Q: What does HSE06 (partly with r2SCAN force constants) + T-matrix and Boltzmann transport give for Cl_C in 4H-silicon carbide [P63mc, hexagonal] (4H polytype, hexagonal (h) C site, charge -1, no free-carrier scattering, 1e20 defects/cm³, averaged over directions) (remark: the same calculation in r2SCAN missed its lab check on dopants that give free carriers; the defect's scattering is probably a little low; from a small supercell, whose images affect the defect strongly)?
A: The phonon thermal conductivity kph at 300 K for a Casimir length of 20 nm is 23.1 W/(m·K), the phonon thermal conductivity kph at 300 K for a Casimir length of 100 nm is 47.3 W/(m·K) and the phonon thermal conductivity kph at 300 K for a Casimir length of 1000 nm is 96.3 W/(m·K).